Simulation summary

compound  symmetry  case  method  result  measured
NaInO2  R-3m  (10-10) surface, 5.7 Å film  WC  IP 5.8 eV  -
(112̄0)-oriented ordered Ta₀.₂₅Nb₀.₇₅N surface  P6̄m2  film thickness 5.9 Å  DFT (PBE)  calculated band-gap energy 0.0 eV  -
ScAlO₃  R3c  -  r2SCAN+rVV10  bulk modulus K 198 GPa  ScAlO3 (orthorhombic perovskite, Pnma): bulk modulus 218 GPa (298 K)
(001)-oriented BaAg₂TiSe₄ surface  I222  film thickness 12.6 Å  DFT (PBEsol)  IP 5.1 eV  -